Simulation summary

compound	symmetry	system	method	remark	defect formation energy [eV]
Hf4NbN5	I4/m	neutral Hf vacancy, 30-atom cell, from the pure elements	HSE06 hybrid DFT	doubtful: it includes the strain energy of another functional's geometry	1.9
Zr8N2O	C2/m	neutral N vacancy, 33-atom cell, from the pure elements	GGA-PBEsol	-	4.5
rhombohedral SiGe	R3	neutral V_Ge center (site 1 of 4), 48-atom simulation cell, Si-rich chemical potentials	DFT-LDA	doubtful: it includes the strain energy of another functional's geometry	3.6
rhombohedral MnSe (manganese(II) selenide)	R-3m	neutral Se_Mn center (7-fold site), 24-atom simulation cell, Se-rich chemical potentials	HSE06 hybrid DFT	not the ground state; doubtful: it includes the strain energy of another functional's geometry	3.1
tetragonal BaInAuGe2	I4mm	neutral V_Au center, 25-atom supercell, elemental reference states	r²SCAN+SOC	doubtful: it includes the strain energy of another functional's geometry	1.9
LiNbO3-type LiReO3	-	neutral Re_Li center, 40-atom supercell, elemental reference states	PET-MAD-S 1.6 (machine-learned potential)	-	3.8
GaAl3N2As2	P3m1	neutral As vacancy (next to 4 Al), 32-atom cell, from the pure elements	HSE06 hybrid DFT	doubtful: it includes the strain energy of another functional's geometry	2.1
trigonal MgCdZn6O8	P3m1	neutral Cd_Zn center (site 2 of 2), 32-atom supercell, elemental reference states	HSE06 hybrid DFT	doubtful: it includes the strain energy of another functional's geometry	1.4